Computed values

W(110) with an adatom, added W atom (originally bonded to 4 W) carrying 3 CO, 1.77 nm² cell
functional: r²SCAN+rVV10
remark: a state may be metastable
Bader charge of the W atom: 1.63 e
total Bader charge of the ligands: -4.43 e
outward displacement of the W atom: 0.47 Å
length of the W atom's shortest bond to the surface: 2.71 Å
number of the W atom's remaining bonds to the surface: 3